DFT results

Ca2 Ga1 Pd6 (#12), In_{Pd} defect (11-fold site), 1 out of 24 by GGA-PBEsol -> ΔE_sub -0.33 eV
Cl2 O1 Pd2 (#141) by HSE -> V/N 20.2 Å3/atom
YZr3N4 (Pm-3m), Hf substituting for Zr, 1 in 12 by r2SCAN+SOC -> ΔE_sub 0.12 eV
Ba1 Rb2 Se4 Sn2 (#12), P_{Se} defect (6-fold site), 1 out of 12 by MS1 (remark: doubtful: it includes the strain energy of another functional's geometry) -> ΔE_sub 1.86 eV
Pt2 Rh1 Zn4 (#139), V_{Zn}⁰ defect, supercell size: 28 atoms, reference: pure elements by GGA-PBEsol -> ΔEf 2.04 eV
chalcopyrite CdGeAs2, Zn_{Cd} defect, 1 out of 10 by GW (G₀W₀@r2SCAN) -> computed width of the largest electronic gap close to EF 0.407 eV, computed highest occupied to lowest unoccupied eigenvalue gap 0.407 eV; vs measured: undoped CdGeAs2 (chalcopyrite, I-42d): band gap = 0.53 eV (298 K)
Ga3Al2P5 (Imm2) by DFT-LDA (remark: doubtful: it includes the strain energy of another functional's geometry) -> E_f -0.47 eV per atom
Cu2 Ge1 P2 Si1 Zr2 (#115) by GGA-PBEsol -> density of states within about 0.4 eV of the Fermi energy 0.168 states/eV per atom
B1 Te1 Zr2 (#194), (11-20) surface, 3.6 Å thick layer by GGA-PBEsol -> work function 4.39 eV
Fe6SiSnGe (P-6) by PET-OMat-S (machine-learned potential) -> V/N 13.2 Å3/atom
Mo1 P4 Ta1 W2 (#187) by TM -> density of states within about 0.4 eV of the Fermi energy 0.402 states/eV per atom
perovskite MnTiO3, (100) surface, 10.6 Å thick layer by SOGGA (remark: not the ground state) -> E_vac − E_CBM 3.53 eV
Sn1 Ti3 (#139), Mg_{Ti} defect (site 1 of 2), 1 out of 27 by HSE -> ΔE_sub 0.16 eV
Ga4 Mo1 Rh5 (#123) by PET-OMAD-S (machine-learned potential) -> modulus of rigidity (Hill average) 83.46 GPa, isotropic Young's modulus in the Voigt–Reuss–Hill (VRH) scheme 220.6 GPa, C11 345.5 GPa, C12 117.0 GPa, C13 176.3 GPa, C33 237.2 GPa
Pd5 Ti2 (#2), V_{Pd}⁰ defect (next to 9 Pd and 3 Ti), in the palladium-rich limit, using a cell of 28 atoms by r2SCAN+D3(BJ) (remark: doubtful: it includes the strain energy of another functional's geometry) -> ΔEf 2.00 eV
CsPbBr3 (Cmcm), (100) surface, 8.9 Å film by DFT-LDA -> E_vac − E_CBM 3.16 eV